DFT results

| Formula | Space group | Functional | Result |
|---|---|---|---|
| triclinic In₂AlGa₃P₆ | P1 | r2SCAN | unit-cell parameter a 6.852 Å; b lattice parameter 6.859 Å; lattice parameter c 6.868 Å; mass per unit volume 4.101 g/cm³; mean nearest-neighbour distance 2.389 Å |
| Ti2CAs | P63/mmc | r2SCAN | unit-cell parameter a 3.202 Å; lattice parameter c 11.94 Å; mass per unit volume 5.720 g/cm³; mean nearest-neighbour distance 2.281 Å |